Calculations on K₂AgAsBr₆ [R3̄] with r2SCAN+rVV10 yield a distance to the next valence band of 0.68 eV.
With r2SCAN+rVV10, we obtain for C₁₃H₁₀BrNO₂ [P1̄] a distance to the next valence band of 0.04 eV.
With r2SCAN+rVV10, we obtain for Rb2YBiS4 [P2/m] a distance to the next valence band of 0.56 eV.
With r²SCAN, we obtain for Li₃BaReN₃ [R3̄] a distance to the next valence band of 0.06 eV.
Calculations on SrTaON2 [C2/m] with r²SCAN yield a distance to the next valence band of 0.00 eV.
Calculations on Ca3(BO3)As [P63/mmc] with r²SCAN yield a distance to the next valence band of 0.00 eV.
Calculations on TlSmMo₂O₈ [P4/nnc] with r²SCAN yield a distance to the next valence band of 0.00 eV.
Calculations on ZrHSeCl [R3m] with r2SCAN+rVV10 yield a distance to the next valence band of 0.71 eV.
With r2SCAN+rVV10, we obtain for K2Sc2ZrTe6 [C2/m] a distance to the next valence band of 0.00 eV.
With r²SCAN, we obtain for Lu3Y13O24 [C2] a distance to the next valence band of 0.00 eV.
Calculations on SrReH₉ [P6₃/mmc] with r²SCAN yield a distance to the next valence band of 0.00 eV.
With r2SCAN+rVV10, we obtain for KNaCeCl₆ [P3̄1c] a distance to the next valence band of 0.00 eV.
With r2SCAN+rVV10, we obtain for NaZnAsS₃ [P2₁/m] a distance to the next valence band of 0.17 eV.
Calculations on LaAsO₃ [R3̄m] with r2SCAN+rVV10 yield a distance to the next valence band of 0.01 eV.
Calculations on CaMg₂P₂ [P3̄m1] with r²SCAN yield a distance to the next valence band of 0.05 eV.
Calculations on LuGa(BO3)2 [R-3] with r²SCAN yield a distance to the next valence band of 0.15 eV.